First-principles data

Task: estimate the r2SCAN meta-GGA result for Ti on Ga's site in wurtzite GaN (P63mc) (net spin 0 μB at charge +1 and 1 μB at charge 0) (remark: one charge would lose its carrier to a band; such energies were too low in their lab check).
Answer: vertical optical ionization energy, electron to the conduction band, initial charge state 0 0.32 eV and vertical emission energy for radiative capture of a hole by the defect in charge state 0 2.04 eV

Q: What does r2SCAN meta-GGA give for As on Hf's site in monoclinic HfO2 (P21/c) (net spin 0 μB at charge -3 and 1 μB at charge -4) (remark: one charge is never the lowest (negative U); the same atoms are lower as another defect; a lower electronic state was found; it has rearranged away from the named sites; one charge would lose its carrier to a band; such energies were too low in their lab check)?
A: The vertical optical ionization energy, electron to the conduction band, initial charge state -4 is 2.56 eV.

Q: What does DD-r2SCAN give for a Fe interstitial defect in α-quartz SiO2 (P3221, trigonal) (spin-polarized, total moment 3 μB at charge state +1 and 4 μB at charge state 0, not the lowest-energy structure but a metastable one at charge state +1) (remark: such values missed their lab check)?
A: The vertical optical ionization energy, electron to the conduction band, initial charge state 0 is 6.57 eV and the vertical emission energy for radiative capture of a hole by the defect in charge state 0 is 4.01 eV.

Task: estimate the r2SCAN meta-GGA result for the P–vacancy complex (P_{C}–v_{Si}) in 4H-SiC (C at the h site, Si at the k site, total moment 1 μB for q = -2 and 0 μB for q = -3, metastable geometry for q = -3) (remark: the same atoms are lower as another defect; such energies were too low in their lab check).
Answer: vertical optical ionization energy, electron to the conduction band, initial charge state -3 0.40 eV and vertical emission energy for radiative capture of a hole by the defect in charge state -3 2.21 eV

Q: What does HSE06 hybrid DFT give for Sn on Ga's site next to interstitial H in InGaZnO4 (P2/m) (with its cations ordered, net spin 1 μB at charge +1 and 0 μB at charge 0, in a metastable form at charge 0) (remark: one charge is never the lowest (negative U); the pair isn't bound at some charges; such energies were too low in their lab check)?
A: The vertical optical ionization energy, electron to the conduction band, initial charge state 0 is 1.90 eV and the vertical emission energy for radiative capture of a hole by the defect in charge state 0 is 1.11 eV.

Task: estimate the r2SCAN meta-GGA result for a Cr-for-Zr substitution in monoclinic ZrO2 (P21/c, monoclinic) (net magnetization 0 μB (q = +2), 1 μB (q = +1)) (remark: the same atoms are lower as another defect; the spin is unsure; a lower electronic state was found; the host also self-traps holes; such energies were too low in their lab check).
Answer: vertical photoionization energy for hole emission from charge state +2 1.31 eV

Task: estimate the DD-r2SCAN result for a Cu-for-Hf substitution in HfZrO4 (Pc, monoclinic) (net magnetization 4 μB (q = +1), 3 μB (q = 0)) (remark: one charge is never the lowest (negative U); the same atoms are lower as another defect; the spin is unsure; the host also self-traps holes; such values missed their lab check).
Answer: vertical photoionization energy for hole emission from charge state +1 1.93 eV

Q: What does HSE06 hybrid DFT give for the vacancy–H complex (v_{O}–H_{i}) in c-In2O3 (spin-polarized, total moment 1 μB at charge state +2 and 0 μB at charge state +1, not the lowest-energy structure but a metastable one at charge state +1) (remark: one charge is never the lowest (negative U); the pair isn't bound at some charges; such energies were too low in their lab check)?
A: The vertical optical ionization energy, electron to the conduction band, initial charge state +1 is 0.73 eV.

Q: What does r2SCAN meta-GGA give for a Bi-for-Si substitution in β-Si3N4 (net magnetization 1 μB (q = -2), 0 μB (q = -3)) (remark: it has rearranged away from the named sites; such energies were too low in their lab check)?
A: The vertical optical ionization energy, electron to the conduction band, initial charge state -3 is 1.83 eV and the vertical emission energy for radiative capture of a hole by the defect in charge state -3 is 3.16 eV.

Q: What does HISS give for the C–vacancy complex (C_{Si}–v_{Si}) in zincblende SiGe (ordered compound, not a random alloy, M_tot(q = -1) = 1 μB, M_tot(q = -2) = 0 μB) (remark: the spin is unsure; the same atoms are lower as another defect; a lower electronic state was found; such values missed their lab check)?
A: The vertical optical ionization energy, electron to the conduction band, initial charge state -2 is 0.50 eV, the vertical emission energy for radiative capture of a hole by the defect in charge state -2 is 0.85 eV and the vertical photoionization energy for hole emission from charge state -1 is 1.33 eV.

Q: What does HSE06 hybrid DFT give for a C-for-O substitution in beta-Ga2O3 (3-coordinate O site, mean O–Ga bond length 1.87 Å, spin-only moments 0 μB (charge +2) and 1 μB (charge +1), charge +2 in a higher-lying local minimum) (remark: one charge is never the lowest (negative U); a lower electronic state was found; the host also self-traps holes; such energies were too low in their lab check)?
A: The vertical photoionization energy for hole emission from charge state +2 is 3.06 eV.

Task: estimate the HSE06 hybrid DFT result for a missing O atom in hafnon (HfSiO4) (net magnetization 0 μB (q = -2), 1 μB (q = -3)) (remark: the spin is unsure; such energies were too low in their lab check).
Answer: vertical optical ionization energy, electron to the conduction band, initial charge state -3 1.47 eV and vertical emission energy for radiative capture of a hole by the defect in charge state -3 5.77 eV

Task: estimate the HSE06 hybrid DFT result for a Br-for-O substitution in α-Al2O3 (net magnetization 0 μB (q = +1), 1 μB (q = 0)) (remark: one charge is never the lowest (negative U); such energies were too low in their lab check).
Answer: vertical optical ionization energy, electron to the conduction band, initial charge state 0 3.20 eV and vertical emission energy for radiative capture of a hole by the defect in charge state 0 4.92 eV

Task: estimate the HISS result for a vanadium interstitial defect in diamond cubic Si (Fd-3m, cubic) (net magnetization 4 μB (q = +1), 5 μB (q = 0)) (remark: the spin is unsure; this level is far from its measurements; such values missed their lab check).
Answer: vertical optical ionization energy, electron to the conduction band, initial charge state 0 0.08 eV, vertical emission energy for radiative capture of a hole by the defect in charge state 0 1.34 eV and vertical photoionization energy for hole emission from charge state +1 1.42 eV

Task: estimate the HSE06 hybrid DFT result for N on the Al site in 2H-AlN (spin-polarized, total moment 1 μB at charge state -3 and 0 μB at charge state -4, not the lowest-energy structure but a metastable one at charge state -3) (remark: an unsure charge correction; such energies were too low in their lab check).
Answer: vertical optical ionization energy, electron to the conduction band, initial charge state -4 2.07 eV and vertical emission energy for radiative capture of a hole by the defect in charge state -4 3.53 eV